First-principles data

Task: estimate the r²SCAN result for InPt6Mn (P4/mmm).
Answer: magnetization 0.44 T and spin polarisation at the Fermi level 16 %